Simulation summary

r²SCAN gives ThCr2Si2-type RbCo$_2$Se$_2$ an energy separation to the next valence band of the same spin of 0.29 eV. r²SCAN+rVV10 gives C$_2$H$_4$N$_6$O$_4$ (space group P$\bar{1}$, #2) a hole mass 16° off [1$\bar{1}$0] of 27 m0.